First-principles data

compound & system & theory & remark & ground-state IAO charge of Ge [e] \\
\hline
GeO2 on Ge(001) & Ge atom (bonded to 3 Ge at 2.45 to 2.46 Å; 3.9 Å from the defect's centre; 0.8 Å into the Ge from the interface) at interstitial H (charge 0; spin moment 1 μB; 2.4 Å into the amorphous GeO2 from the interface) in a stack & HSE06 & one small model of the interface; the H stays a proton, with its electrons on the stack's own atoms & 0.01 \\